Compound; Space group; System; Method; Remark; Result
m-Hf0.5Zr0.5O2 (110) slab in vacuum (P21/c, 8 cation layers); -; Hf/Zr in alternate layers, double-sided adsorption, 5 H2O per side, cell area 38 Å²; r²SCAN+rVV10; not checked against measurements; "surface stress along the cell's 5.27 Å edge (positive if tensile) 0.04 N/m; surface stress perpendicular to the cell's 5.27 Å edge (positive if tensile) -0.32 N/m; magnitude of the shear surface stress along the cell's 5.27 Å edge 0.33 N/m"
melt-quenched amorphous InGaZnO4 (quench rate 270 K/ps); -; Ga atom (bonded to 4 O at 1.79 to 1.90 Å), quenched, defect-free, sample ID 3; LAK on r²SCAN geometries; "such values missed their lab check; a learned potential made the glass; the sign means little, as η is near 1"; quadrupole coupling C_Q of ⁷¹Ga -17.0 MHz
Cl-covered Si(001)-2×1; -; "reaction GeH4(g) + Cl* → H* + GeH3Cl(g) (exchange with a surface group; the two bonds swap partners) at a surface Ge atom next to Si, 2.36 nm² cell"; transition-state theory on RPBE//r²SCAN+rVV10; not checked against measurements; "log10 of the rate of crossing the barrier in s⁻¹ (from the gas at 1 Torr, per free site, 400 °C) -13.1; log10 of the rate of crossing the barrier in s⁻¹ (from the gas at 1 Torr, per free site, 600 °C) -9.4; log10 of the rate of crossing the barrier in s⁻¹ (from the gas at 1 Torr, per free site, 800 °C) -7.1; log10 of the rate of crossing the barrier in s⁻¹ (from the gas at 1 Torr, per free site, 1000 °C) -5.4"
amorphous Si3N4 with 4.3 NH2 and 4.3 NH per nm²; -; inhibitor layer of phenol (bound by phenol → C6H5O* + H*, opening a bond of the surface), 1.16 nm² cell, 0.9 molecules per nm²; r²SCAN+rVV10; "one patch of a glass that a learned potential made; sensitive to the site; the slab has a lower form"; "fraction of the surface covered by the molecules' van der Waals spheres 0.23; diameter of the widest opening 8.1 Å; mean height of the molecules' top atoms above the surface 5.4 Å"
In(CF3)2⁺ + CF3⁻ channel in the electron-impact ion-pair dissociation of gas-phase In(CF3)3; -; -; ωB97M-V//ωB97X-D3(BJ); not checked against measurements; thermochemical threshold energy at 0 K 8.34 eV
m-hafnium dioxide; -; Cr dopant on a Hf site, charge 0, spin 1, about C1 symmetry, nucleus: Hf with 7 O at 2.05 to 2.26 Å, 3.28 Å from the atom with the most spin; hybrid DFT (HSE06); -; "net spin on the atom (in its Voronoi cell) 0.004 electrons; net d spin on the atom (in its PAW sphere) 0.003 electrons"
Al-terminated θ-CuAl2(110) / 11 atomic planes of Ta-terminated rock-salt TaN(111) / Al-terminated θ-CuAl2(110) junction; -; stacking sequence from the bottom, 3:7:3 surface-cell match, coherency strain at most 2.1%, relative azimuthal rotation of close-packed rows between neighbours 17° then 17°; DFT (r2SCAN); "an idealized interface; a lower structure may exist"; "interlayer spacing (between the TaN and the upper CuAl2) 2.26 Å; shortest N-Al distance (between the TaN and the upper CuAl2) 3.52 Å; shortest N-Cu distance (between the TaN and the upper CuAl2) 3.30 Å; shortest Ta-Al distance (between the TaN and the upper CuAl2) 2.77 Å; shortest Ta-Cu distance (between the TaN and the upper CuAl2) 2.53 Å"
an isolated pair of neutral Nb and Mo atoms; -; lowest electronic state found, head-on collision, by centre-of-mass energy; scalar-relativistic PBE0; not checked against measurements; "distance of closest approach (at 1000 eV) 0.666 Å; distance of closest approach (at 3000 eV) 0.4728 Å"
a free-standing (001) film of 6 cation layers cut from θ (C2/m) Al2O3; -; indexed on a 11.8 × 2.9 × 5.6 Å cell, 2×1 cell, with 2 HCl taken up on each face per 34 Å² cell; r²SCAN+rVV10; not checked against measurements; "effective coordination number in cation layer 1 (counted from the surface, mean of both faces) 4.9; effective coordination number in cation layer 2 (counted from the surface, mean of both faces) 4.9; effective coordination number in cation layer 3 (counted from the surface, mean of both faces) 4.9"
In-Ga-Zn oxide (amorphous, 4:1:1 metal atomic ratio); -; Ga atom (bonded to 6 O at 1.88 to 2.30 Å), quenched, defect-free, sample ID 4; r²SCAN with semicore states; "such values missed their lab check; a learned potential made the glass"; quadrupole coupling C_Q of ⁷¹Ga -23.7 MHz
pristine TiN(100); -; "reaction HfCp(NMe2)3 → C11H22HfN3* + H* (by C-H scission, with the H going to the surface's N; HfCp(NMe2)3 = (cyclopentadienyl)tris(dimethylamido)hafnium), 1.16 nm² supercell"; RPBE//r²SCAN+rVV10; "r2SCAN+rVV10 missed its lab check on barriers; crowded by its periodic images"; "activation barrier (from the adsorbed state) 1.36 eV; transition-state energy (relative to the separated reactants) 3.04 eV"
Li-In co-doped wurtzite ZnO with 16.7% Li and 16.7% In on the cation sites; -; single-domain, fully relaxed Zn32Li8In8O48 supercell, one special quasi-random structure; hybrid DFT (HSE06); the same calculation in r2SCAN+rVV10 missed its lab check; "piezoelectric constant d33 27.0 pm/V; piezoelectric constant d31 -11.5 pm/V; piezoelectric constant d15 -11.3 pm/V; piezoelectric constant d33,f of a clamped film (along c) 12.60 pm/V"
Pt (platinum); Fm-3m; isolated [100] nanowire with a diameter of 1.01 nm, made, 21 atoms per period; r²SCAN on rescaled PBEsol geometries; not checked against measurements; "excess energy over the bulk crystal (0 K) 0.811 eV/atom; excess energy per nominal surface area (0 K) 2.16 J/m²"
C–O cleavage step CO(a) → C(a) + O(a) on the Ru(0001) facet precovered by CO at a surface density of 9.8 per nm²; -; surface cell area 1.02 nm²; r²SCAN+rVV10//rev-vdW-DF2; the same calculation in rev-vdW-DF2 missed its lab check on clean surfaces' barriers; "activation barrier from the adsorbed reactant 2.50 eV; reverse activation barrier from the separately adsorbed products 2.12 eV; energy of the transition state relative to the gas-phase reactant 0.66 eV; energy of the transition state less that on the clean surface, both relative to the gas 0.81 eV"
SiO2 on Si(111); -; "O atom (bonded to 2 Si at 1.60 to 1.75 Å with an angle of 116°; 2.3 Å from the defect's centre; 1.0 Å into the amorphous SiO2 from the interface) at interstitial H (charge -1; 0.6 Å into the amorphous SiO2 from the interface) in a stack"; hybrid DFT (HSE06); one small model of the interface; intrinsic-atomic-orbital (IAO) charge of O (ground state) -0.95 e
clean copper (111) surface; -; "H2 adsorbed on a full inhibitor layer of ethanethiol (bound by EtSH → C2H5S* + ½ H2; 6.1 per nm²), 1.48 nm² supercell"; transition-state theory on r²SCAN+rVV10; this method missed its lab check on layers' densities and losses; "log10 of the prefactor of molecular desorption in s⁻¹ (250 °C) 11.0; log10 of the rate constant of molecular desorption in s⁻¹ (150 °C) 11.7; log10 of the rate constant of molecular desorption in s⁻¹ (250 °C) 11.6; log10 of the rate constant of molecular desorption in s⁻¹ (350 °C) 11.5; log10 of the rate constant of molecular desorption in s⁻¹ (450 °C) 11.4"